DFT results

CoNi2Zn3 [Cmmm] by r²SCAN -> shear modulus 66.2 GPa, Young's modulus 174 GPa, Poisson ratio 0.32, density 8.76 g/cm³, hydrostatic bulk modulus 157 GPa, universal anisotropy index 3.0
Ba2ZnSn3 [Pmm2] by r²SCAN -> mean Bader charge (Ba) 1.24 e, mean Bader charge (Zn) -0.24 e, mean Bader charge (Sn) -0.75 e
SrRh2Sb2 [I4/mmm] by r²SCAN -> mean interband ε2 from 800 to 2500 nm 21
MgRh6Ge4 [P-6m2] by r²SCAN -> mean Bader charge (Mg) 1.64 e, mean Bader charge (Rh) -0.48 e, mean Bader charge (Ge) 0.32 e
Rb2Hg2SnI4 [I4/mmm] by r2SCAN+rVV10 -> electrons per atom (filled shells, Sn 5p) 2.1, electrons per atom (filled shells, I 5p) 5.5, band centre from the Fermi level (filled shells, I 5p) -2.83 eV
LaY3Co [C2/m] by r²SCAN -> nearest neighbours (La–Co) 2.39 Å, nearest neighbours (Y–Co) 2.59 Å
Ag2InAlSe4 [I-4] by r2SCAN+rVV10 -> bulk over shear modulus 4.17, longitudinal sound speed 3.73 km/s, transverse sound speed 1.59 km/s, mean sound speed 1.80 km/s, Debye temperature 181 K, minimum lattice thermal conductivity 0.44 W/(m K)
(CNS3Br)(AsF6) [P-1] by r2SCAN+rVV10 -> distance to the next valence band 0.85 eV
TiNb2In [P4/mmm] by r²SCAN -> interband ε2 (0.5 eV) 61, interband ε2 (0.75 eV) 64, interband ε2 (1 eV) 39, interband ε2 (1.25 eV) 29, interband ε2 (1.5 eV) 30, interband ε2 (2 eV) 25
NiAuSn [Pnma] by r²SCAN -> resistivity times mean free path along worst axis 17.4 ×10⁻¹⁶ Ω m²
BaZnAl [P-6m2] by r²SCAN -> unscreened plasma energy of free electrons 4.32 eV, least unscreened plasma energy over polarisations 1.80 eV, lowest plasmon 9.46 eV, plasmonic quality −ε1/ε2 at 633 nm 0.95, sunlight absorbed by an opaque piece 42 %, daylight through a 10 nm film 52 %
Zr3NbAl2C2 [P3m1] by r²SCAN -> states at the Fermi level 0.37 per eV per atom